Compound  Space group  Theory  Result
La6GeS5  C2/m  r²SCAN+rVV10  average partial charge on lanthanum by Bader partitioning 1.59 e; average partial charge on germanium by Bader partitioning -1.91 e; average partial charge on sulfur by Bader partitioning -1.53 e
infinite-layer CaCuO2  -  r²SCAN  3d-projected electron count per Cu site in the occupied bands 9.3; Cu 3d-band center vs. VBM (occupied states) -3.04 eV; 2p-projected electron count per O site in the occupied bands 5.3; O 2p-band center vs. VBM (occupied states) -3.24 eV
ordered Au2Ga0.5Al0.5  P4/mmm  r²SCAN  formation energy per atom -0.18 eV atom⁻¹
AcNpO4(OH)2  P-1  r²SCAN  5f-projected electron count per Np site in the occupied bands 3.5; Np 5f-band center vs. VBM (occupied states) -1.96 eV; 2p-projected electron count per O site in the occupied bands 4.5; O 2p-band center vs. VBM (occupied states) -2.18 eV; 1s-projected electron count per H site in the occupied bands 0.3; H 1s-band center vs. VBM (occupied states) -5.20 eV
Hf2Pd2Au  Cmcm  r²SCAN  ρλ along the worst axis 20.0 ×10⁻¹⁶ Ω m²
FeMoF5  C2/c  r²SCAN+U  magnetisation μ_0M 0.12 T
Ba20RhRu11O48  Pm  r²SCAN  average partial charge on barium by Bader partitioning 1.61 e; average partial charge on rhodium by Bader partitioning 1.32 e; average partial charge on ruthenium by Bader partitioning 1.92 e; average partial charge on oxygen by Bader partitioning -1.14 e
ScZr14Nb  Amm2  r²SCAN  unsigned quadrupole coupling constant (QCC) of Nb 8.99 MHz; highest NQR transition frequency for Nb 1.39 MHz